La4P3O4 [No. 38]; r2SCAN; interband ε2 (3 eV) 5.9; interband ε2 (5 eV) 5.4
Sr5MgIn4 [No. 123]; r2SCAN; interband ε2 (3 eV) 5.3; interband ε2 (5 eV) 3.7
La4Y3ScSe8 [No. 166]; r2SCAN+rVV10; interband ε2 (3 eV) 1.6; interband ε2 (5 eV) 6.3
Rh5Al2Si [Pbam]; r2SCAN; interband ε2 (3 eV) 15; interband ε2 (5 eV) 5.9
Ca2PtAl3 [P63/mmc]; r2SCAN; interband ε2 (0.5 eV) 19; interband ε2 (0.75 eV) 19; interband ε2 (1 eV) 26; interband ε2 (1.25 eV) 27; interband ε2 (1.5 eV) 27; interband ε2 (2 eV) 20
LaNi2As2 [No. 139]; r2SCAN; interband ε2 (3 eV) 8.1; interband ε2 (5 eV) 9.5
Ta6Cr7 [No. 166]; r2SCAN; interband ε2 (3 eV) 21; interband ε2 (5 eV) 9.9
Pd12ZnBi3 [No. 123]; r2SCAN; interband ε2 (3 eV) 13; interband ε2 (5 eV) 6.7